[r2SCAN meta-GGA] Y2Pd2Bi (space group P4/mbm): 6p-projected electron count per Bi site in the occupied bands = 3.5, E_F-referenced center of mass of the occupied Bi 6p partial DOS = -3.16 eV
[r2SCAN meta-GGA] orthorhombic HgP2 (space group Pna2_1, no. 33): 5d-projected electron count per Hg site in the occupied bands = 9.9, VBM-referenced center of mass of the occupied Hg 5d partial DOS = -7.10 eV, 3p-projected electron count per P site in the occupied bands = 3.7, VBM-referenced center of mass of the occupied P 3p partial DOS = -3.79 eV
[r2SCAN meta-GGA] CaPdZn3 (space group Cmcm): 4d-projected electron count per Pd site in the occupied bands = 9.6, E_F-referenced center of mass of the occupied Pd 4d partial DOS = -3.32 eV, 3d-projected electron count per Zn site in the occupied bands = 10, E_F-referenced center of mass of the occupied Zn 3d partial DOS = -7.49 eV
[r²SCAN+U] BaZnCo2F8 (space group P-1): 2p-projected electron count per F site in the occupied bands = 5.8, VBM-referenced center of mass of the occupied F 2p partial DOS = -3.53 eV
[r2SCAN meta-GGA] tetragonal LaBiO2Cl2 (space group P4mm, no. 99): 5d-projected electron count per La site in the occupied bands = 1.2, VBM-referenced center of mass of the occupied La 5d partial DOS = -2.36 eV, 4f-projected electron count per La site in the occupied bands = 0.2, VBM-referenced center of mass of the occupied La 4f partial DOS = -1.47 eV, 6s-projected electron count per Bi site in the occupied bands = 1.8, VBM-referenced center of mass of the occupied Bi 6s partial DOS = -7.91 eV
[r2SCAN meta-GGA] orthorhombic Cd2PaNpO8 (space group Cmmm, no. 65): 6d-projected electron count per Np site in the occupied bands = 1.7, VBM-referenced center of mass of the occupied Np 6d partial DOS = -3.61 eV, 5f-projected electron count per Np site in the occupied bands = 3.5, VBM-referenced center of mass of the occupied Np 5f partial DOS = -2.27 eV, 2p-projected electron count per O site in the occupied bands = 4.6, VBM-referenced center of mass of the occupied O 2p partial DOS = -2.32 eV
[r2SCAN meta-GGA] rhombohedral HfW2Mn9 (space group R-3m, no. 166): 5d-projected electron count per Hf site in the occupied bands = 3.3, E_F-referenced center of mass of the occupied Hf 5d partial DOS = -2.32 eV, 5d-projected electron count per W site in the occupied bands = 5.1, E_F-referenced center of mass of the occupied W 5d partial DOS = -2.47 eV, 3d-projected electron count per Mn site in the occupied bands = 5.7, E_F-referenced center of mass of the occupied Mn 3d partial DOS = -2.82 eV
[r2SCAN meta-GGA] monoclinic Zr2CoGa2 (space group C2/m, no. 12): 4p-projected electron count per Ga site in the occupied bands = 2.5, E_F-referenced center of mass of the occupied Ga 4p partial DOS = -2.51 eV
[r²SCAN+rVV10] monoclinic CsAlP2S7 (space group C2, no. 5): 5p-projected electron count per Cs site in the occupied bands = 6.0, VBM-referenced center of mass of the occupied Cs 5p partial DOS = -7.15 eV, 3p-projected electron count per Al site in the occupied bands = 1.7, 3p-projected electron count per P site in the occupied bands = 2.8, 3p-projected electron count per S site in the occupied bands = 4.6, VBM-referenced center of mass of the occupied S 3p partial DOS = -2.26 eV
[r2SCAN meta-GGA] Ca3P14 (space group P21/c): 3p-projected electron count per P site in the occupied bands = 3.6, VBM-referenced center of mass of the occupied P 3p partial DOS = -3.25 eV
[r²SCAN+rVV10] rhombohedral ordered BaTe0.5S0.5 (space group R3m, no. 160): 3p-projected electron count per S site in the occupied bands = 5.5, VBM-referenced center of mass of the occupied S 3p partial DOS = -1.70 eV
[r2SCAN meta-GGA] orthorhombic Sc6Ru5Au (space group Immm, no. 71): 3d-projected electron count per Sc site in the occupied bands = 1.8, E_F-referenced center of mass of the occupied Sc 3d partial DOS = -1.86 eV, 4d-projected electron count per Ru site in the occupied bands = 7.6, E_F-referenced center of mass of the occupied Ru 4d partial DOS = -1.72 eV, 5d-projected electron count per Au site in the occupied bands = 9.5, E_F-referenced center of mass of the occupied Au 5d partial DOS = -5.40 eV
[r2SCAN meta-GGA] Cs2LaGdO4 (space group P-3m1): 5d-projected electron count per Gd site in the occupied bands = 1.2, VBM-referenced center of mass of the occupied Gd 5d partial DOS = -1.57 eV, 4f-projected electron count per Gd site in the occupied bands = 7.1, VBM-referenced center of mass of the occupied Gd 4f partial DOS = -2.37 eV, 2p-projected electron count per O site in the occupied bands = 5.0, VBM-referenced center of mass of the occupied O 2p partial DOS = -1.02 eV
[r2SCAN meta-GGA] tetragonal Ca2NiPt3Sb4 (space group P-4m2, no. 115): 3d-projected electron count per Ni site in the occupied bands = 9.0, E_F-referenced center of mass of the occupied Ni 3d partial DOS = -1.48 eV, 5d-projected electron count per Pt site in the occupied bands = 9.2, E_F-referenced center of mass of the occupied Pt 5d partial DOS = -3.76 eV, 5s-projected electron count per Sb site in the occupied bands = 1.7, E_F-referenced center of mass of the occupied Sb 5s partial DOS = -9.98 eV
[r2SCAN meta-GGA] orthorhombic Sc2NiIrAl4 (space group Amm2, no. 38): 3d-projected electron count per Sc site in the occupied bands = 1.8, E_F-referenced center of mass of the occupied Sc 3d partial DOS = -2.05 eV, 3d-projected electron count per Ni site in the occupied bands = 8.9, E_F-referenced center of mass of the occupied Ni 3d partial DOS = -2.16 eV, 5d-projected electron count per Ir site in the occupied bands = 8.2, E_F-referenced center of mass of the occupied Ir 5d partial DOS = -3.20 eV
[r²SCAN+rVV10] monoclinic CsAcMnTe3 (space group P2_1/m, no. 11): 5p-projected electron count per Cs site in the occupied bands = 6.0, VBM-referenced center of mass of the occupied Cs 5p partial DOS = -8.11 eV, 3d-projected electron count per Mn site in the occupied bands = 5.4, VBM-referenced center of mass of the occupied Mn 3d partial DOS = -2.92 eV, 6d-projected electron count per Ac site in the occupied bands = 1.9, 5f-projected electron count per Ac site in the occupied bands = 0.4